Calculations on Ag2CdSnSe2Te2 (C2) with r2SCAN yield a θ<sub>D</sub> from the mean sound velocity of 161.2 K.
Calculations on CrMn2AlB4 (Pmmm) with HSE06 yield a θ<sub>D</sub> from the mean sound velocity of 988.2 K.
Calculations on LaC<sub>2</sub> (C2/m) with PBEsol yield a θ<sub>D</sub> from the mean sound velocity of 317.7 K.
With SevenNet-0 (machine-learned potential), we obtain for NiTaGe (Imm2) a θ<sub>D</sub> from the mean sound velocity of 216.6 K.
Calculations on V2Co3 (Cmcm) with PBEsol yield a θ<sub>D</sub> from the mean sound velocity of 393.7 K.
Calculations on Sn<sub>2</sub>In<sub>3</sub>Cu<sub>2</sub> (C2/m) with PBEsol yield a θ<sub>D</sub> from the mean sound velocity of 153.0 K.
Calculations on LiRbCsSb (P2<sub>1</sub>/m) with PBEsol yield a θ<sub>D</sub> from the mean sound velocity of 128.9 K.
With r2SCAN, we obtain for InLaSeTe (R3m) a θ<sub>D</sub> from the mean sound velocity of 173.4 K.
Calculations on MgRb<sub>2</sub>Cl<sub>2</sub>Br<sub>2</sub> (I4/mmm) with PBEsol yield a θ<sub>D</sub> from the mean sound velocity of 181.8 K.
With LDA, we obtain for InMg<sub>2</sub>N (R-3m) a θ<sub>D</sub> from the mean sound velocity of 376.6 K.
With PBEsol, we obtain for TaAu3 (Pmmn) a θ<sub>D</sub> from the mean sound velocity of 247.8 K.
Calculations on Cd<sub>3</sub>AsCl<sub>3</sub> (Pm) with r2SCAN yield a θ<sub>D</sub> from the mean sound velocity of 133.3 K.
Measurements on NbB (Cmcm) find a Debye temperature of 566 K (0 K). Calculations on NbB (Pnma) with r2SCAN yield a θ<sub>D</sub> from the mean sound velocity of 767.5 K.
Calculations on PtTiGe (P2<sub>1</sub>/m) (constrained to the VPtGe lattice) with PBEsol yield a θ<sub>D</sub> from the mean sound velocity of 347.5 K.
Calculations on Ga<sub>2</sub>CdS<sub>2</sub>Se<sub>2</sub> (P1) with HSE06 yield a θ<sub>D</sub> from the mean sound velocity of 249.8 K.
With MACE-MPA-0 (machine-learned potential), we obtain for Ti<sub>2</sub>BiNaO<sub>6</sub> (C2/m) a θ<sub>D</sub> from the mean sound velocity of 375.4 K.
Calculations on Ag2CoSnS4 (I-4) with PET-OMat-S (machine-learned potential) yield a θ<sub>D</sub> from the mean sound velocity of 239.4 K.
With PBEsol, we obtain for AuNaSr<sub>2</sub>O<sub>4</sub> (P4/mmm) a θ<sub>D</sub> from the mean sound velocity of 374.2 K.
With PBEsol, we obtain for Au<sub>3</sub>AgNb<sub>6</sub> (Amm2) a θ<sub>D</sub> from the mean sound velocity of 304.2 K.
Calculations on W<sub>7</sub>Ta (Immm) with r2SCAN yield a θ<sub>D</sub> from the mean sound velocity of 370.7 K.
Calculations on BiAgSr<sub>2</sub> (Fm-3m) with PET-OMAD-S (machine-learned potential) yield a θ<sub>D</sub> from the mean sound velocity of 184.7 K.
Calculations on RhLiS<sub>2</sub> (R-3m) with PBEsol yield a θ<sub>D</sub> from the mean sound velocity of 351.0 K.
Calculations on BaKSb (P-62m) with r2SCAN yield a θ<sub>D</sub> from the mean sound velocity of 176.4 K.
Calculations on MgAl2Se2Te2 (C2) with HSE06 yield a θ<sub>D</sub> from the mean sound velocity of 232.3 K.
Calculations on Al<sub>3</sub>Y<sub>2</sub>Si<sub>2</sub> (C2/m) with PBEsol yield a θ<sub>D</sub> from the mean sound velocity of 520.0 K.
Calculations on La<sub>2</sub>MgSiS<sub>6</sub> (R-3) with GAM yield a θ<sub>D</sub> from the mean sound velocity of 247.2 K.
With SevenNet-l3i5 (machine-learned potential), we obtain for TaZnAl2 (I-4m2) a θ<sub>D</sub> from the mean sound velocity of 287.6 K.
Calculations on ordered In<sub>0.75</sub>Al<sub>0.25</sub>P<sub>0.5</sub>Sb<sub>0.5</sub> (Amm2) with PBEsol yield a θ<sub>D</sub> from the mean sound velocity of 250.7 K.
Calculations on Na<sub>2</sub>GeMoN<sub>4</sub> (I-4) with HSE06 yield a θ<sub>D</sub> from the mean sound velocity of 459.9 K.
With PBEsol, we obtain for Cs<sub>2</sub>Te<sub>5</sub> (C2/m) a θ<sub>D</sub> from the mean sound velocity of 126.1 K.
Calculations on ordered Tl<sub>2</sub>S<sub>0.5</sub>Se<sub>0.5</sub> (C2/m) with rVV10 yield a θ<sub>D</sub> from the mean sound velocity of 115.7 K.
Calculations on AgPbTeF (P4/nmm) with SOGGA yield a θ<sub>D</sub> from the mean sound velocity of 191.9 K.